Within hybrid DFT (HSE06), interstitial Ge near the interface of HfO2/SiO2 on Si0.75Ge0.25(001) strained to Si (2.3 Å into the amorphous SiO2 from interface 4, the lower (001) face of Si0.75Ge0.25 against SiO2, bonded to 3 O at charge +2, bonded to 1 H + 1 O + 1 Si at charge 0) (remark: one site in one model; one charge is only metastable; this method missed its lab check) is found to have a transition level above valence band of Si0.75Ge0.25 (+2/+1) of -0.09 eV, a transition level below conduction band of Si0.75Ge0.25 (+2/+1) of 1.00 eV, a transition level above valence band of amorphous HfO2 (+2/+1) of 3.42 eV, a transition level below conduction band of amorphous HfO2 (+2/+1) of 2.14 eV, a transition level above valence band of amorphous SiO2 (+2/+1) of 4.02 eV and a transition level below conduction band of amorphous SiO2 (+2/+1) of 3.45 eV.